Calculated properties

GFN1-xTB (tight binding) gives zinc-blende SiGe an energy per atom referenced to the I4̄m2 structure of 10.16 meV/atom.